amorphous GaZnO_x (Ga/Zn = 1/5), O atom (neighbours Zn at 1.88 Å (which has 3 O), Ga at 1.94 Å (4 O), Zn at 2.13 Å (5 O), Zn at 2.15 Å (4 O); 2.12 Å from the defect) at an O vacancy (charge +2; the missing O was bonded to 4 Zn; nearest metals Zn at 1.9 Å, Zn at 2.0 Å, Zn at 2.3 Å, Zn at 2.4 Å and Ga at 2.9 Å) / r2SCAN with half a core hole (remark: such values missed their lab check; a learned potential made the glass) / O K-edge NEXAFS onset shift referenced to the same atom without the defect: -0.33 eV / ΔE_centroid (O K-edge XAS, relative to the same atom without the defect): -0.33 eV
formation of 2 O* from surface-bound O₂ on the (0001) facet of Ru with CH₃ already adsorbed at an areal density of 5.9 nm⁻², 1.02 nm² cell / harmonic transition-state theory on optB88-vdW//rev-vdW-DF2 (remark: the same calculation in rev-vdW-DF2 missed its lab check on clean surfaces' barriers; an adsorbed state may be short-lived) / log10 of the forward rate constant in s⁻¹ at 200 °C: 12.8 / log10 of the forward rate constant in s⁻¹ at 300 °C: 12.9 / log10 of the forward rate constant in s⁻¹ at 400 °C: 12.9
bare Pd(111) surface, C atom (bonded to 3 H and C) of intact adsorbed acetic acid, coverage 0.95 per nm² / r2SCAN on r2SCAN+rVV10 geometries / atoms-in-molecules (AIM) charge on C in the ground state: 0.01 e
ZrSi2 [Cmcm], interstitial Zr / r2SCAN (remark: not checked against measurements; a lower path may exist) / migration volume along b: 2.5 Å³ / Vineyard attempt frequency along b: 80 THz
c-silicon, sulfur on a lattice site adjacent to germanium on a lattice site, charge +1, spin 1/2, about C3v symmetry, nucleus: Si with 4 Si at 2.35 to 2.36 Å, 3.65 Å from the atom with the most spin, mean of 3 alike / HSE06 (remark: the isotropic part lacks core polarization) / weakest principal silicon-29 hyperfine coupling: -23.2 MHz / intermediate-magnitude principal value of the ²⁹Si hyperfine tensor: -25.1 MHz / largest-magnitude principal component of A(²⁹Si): -29.4 MHz
amorphous mixed oxide of indium, gallium and zinc in the atomic proportions 2:1:3, In atom (bonded to 5 O; 2.96 Å from the defect) at an O vacancy holding one H (charge +1; as H on metal; the missing O was bonded to 1 In, 1 Ga and 1 Zn; nearest metals Zn at 1.9 Å, In at 2.2 Å, In at 3.0 Å, Zn at 3.1 Å and Zn at 3.1 Å) / LAK on r2SCAN geometries (remark: such values missed their lab check, which had only other elements; a learned potential made the glass; includes a lasting rearrangement of the glass) / C_Q(¹¹⁵In): 238 MHz
β-ZrF₄(100) plus one ZrF₄ formula unit, ligand transfer F* + TiCl4 → Cl* + TiFCl3, which hands Cl to the added Zr atom (originally bonded to 6 F; already with 2 Cl in place of as many F), 1.54 nm² cell / rev-vdW-DF2//r2SCAN+rVV10 (remark: not checked against measurements) / pre-reaction adsorption energy, negative for a bound state: -0.53 eV / reaction energy before product desorption, relative to the separated reactants: -0.09 eV
InGaZnO₄ (IGZO) [P2/m], gallium-site vacancy adjacent to a tungsten-on-indium substitution, with its cations ordered, on the In site with 6 O neighbours at a mean 2.19 Å, net spin 0 μB at charge 0 and 1 μB at charge -1, in a metastable form at charge 0 / r2SCAN (remark: the same atoms are lower as another defect; one charge would lose its carrier to a band; such barriers missed their lab check, and real ones can be far lower) / classical e⁻ capture barrier (CCD curve crossing, q_initial = 0): 0.42 eV / classical hole capture barrier at charge -1 from the configuration coordinate diagram: 0.54 eV
4H-silicon carbide, chlorine-on-carbon substitution adjacent to a beryllium-on-silicon substitution, in its lowest form at each charge / HSE06 (remark: not checked against measurements) / defect relaxation volume for q = 0: 8.1 Å³ / strain derivative of the formation energy in charge state 0 under tensile biaxial strain in the (001) plane: -222 meV/% / strain derivative of the defect formation energy for uniaxial stress along [100] (tensile strain positive), charge state 0, minimum over defect orientations: -97 meV/% / dE_f/dε for uniaxial stress ∥ [100] (ε > 0 in tension, q = 0, max. over orientations): -73 meV/%
Ni3Si [Pm-3m], dissolved Ga, rich limits set by the pure elements or spontaneous vacancies, ignoring other compounds / RPBE on r2SCAN geometries (remark: the same calculation in r2SCAN missed its lab check; this route is in doubt) / activation energy for Ni-vacancy-mediated diffusion at equilibrium under Ni-rich conditions, referenced to the most stable site: 3.46 eV / equilibrium Ea for Ni-vacancy-assisted diffusion from the ground-state site, Si-rich: 1.54 eV
the reaction NiCp(NO)* → Ni(cyclo[CCHCHCHCH])(NO)* + H* on Al-terminated NiAl(100) / harmonic transition-state theory on r2SCAN+rVV10//rev-vdW-DF2 (remark: the same calculation in rev-vdW-DF2 missed its lab check on barriers; an adsorbate's ring lies on the surface, and has nearly left its metal; it probably has a faster way to split) / log10 of the forward rate constant in s⁻¹ at 200 °C: -0.6 / log10 of the forward rate constant in s⁻¹ at 300 °C: 1.9 / log10 of the forward rate constant in s⁻¹ at 400 °C: 3.7 / log10 of the backward rate constant in site⁻¹ s⁻¹ at 300 °C and unit coverages: -2.0
TiAl₃ (titanium trialuminide) [I4/mmm], D022 structure, in tension along [110], other stresses relaxed / r2SCAN (remark: run without spin, though a magnetic state lies lower at the highest stress) / bond distance r_Ti–Al (bond with the largest elongation, ε_tensile = 12.5%): 3.040 angstrom / bond distance r_Ti–Al (bond with the largest elongation, ε_tensile = 15%): 3.107 angstrom / bond distance r_Ti–Al (bond with the largest elongation, ε_tensile = 17.5%): 3.175 angstrom / bond distance r_Ti–Al (bond with the largest elongation, ε_tensile = 20%): 3.242 angstrom